Computed values

Task: estimate the SCAN result for SnSi3O8 [Cmmm, #65] (+2.4% [100] uniaxial strain).
Answer: volume 9 Å³/atom

Task: estimate the DFT (LDA) result for BaHgO2 [R-3m, #166] (+0.8% [1-100] uniaxial strain).
Answer: calculated smallest direct gap 3.093 eV